First-principles data

formula & symmetry & case & functional & remark & K–P nearest-neighbour bond length for charge +1 [Å] & K off-site displacement, q = +1 [Å] \\
\hline
ordered In$_{0.25}$Al$_{0.75}$P & P-43m & K$_{\mathrm{In}}$, an ordered alloy & r²SCAN & this charge state isn't settled & 2.84 & 0.61 \\